Computed values

Calculations on a single interstitial Sb atom in a-Ta<sub>50</sub>Si<sub>20</sub>N<sub>30</sub> (largest-void insertion with ionic relaxation, mean of the per-site values) with PBEsol on r2SCAN geometries (remark: the same calculation in r2SCAN missed its lab check; a learned potential made the glass; other atoms move most in some hops; single hops understate the barrier to diffusion) yield an E<sub>m</sub> of the easiest single hop of 1.79 eV.
Calculations on Os on Nb's site in NbN in P-6m2 (rich limits set by the pure elements or spontaneous vacancies, ignoring other compounds) with r²SCAN (remark: not checked against measurements) yield an Os impurity formation energy in the Nb-rich limit, referenced to bulk Os of 4.67 eV and an Os impurity formation energy in the N-rich limit, referenced to bulk Os of 2.01 eV.
With r2SCAN+rVV10, we obtain for orthorhombic Pca2_1 ZrO<sub>2</sub>:Sr (3.12% of cation sites) with compensating vacancies on 1.56% and additional uncompensated vacancies on 1.56% of the O sites (fully relaxed, single Zr<sub>31</sub>SrO<sub>62</sub> SQS) a crystal volume per cation-sublattice site of 34.06 Å³ and an average anion off-centring along the polar direction, relative to the fluorite sites of 0.282 Å.
With r2SCAN+rVV10, we obtain for the band of the Si-N stretch of NH2 bonded to Si (mixed with the motion of the slab's own bonds; 7 modes per cell) at the reacting site before the step N-H* + HfI4 → N-HfI3* + HI on β-Si<sub>3</sub>N<sub>4</sub>(0001) with NH<sub>2</sub> and NH coverages of 6.0 and 6.0 nm⁻² (cell covering 1.5 square nanometres) (remark: such values missed their lab check in r2SCAN+rVV10) a harmonic wavenumber of the lowest mode in the band of 820 cm⁻¹, a harmonic wavenumber of the highest mode in the band of 851 cm⁻¹, a harmonic wavenumber ν̃ probed by a surface-normal electric field of 851 cm⁻¹ and a harmonic wavenumber for an electric field parallel to the surface of 829 cm⁻¹.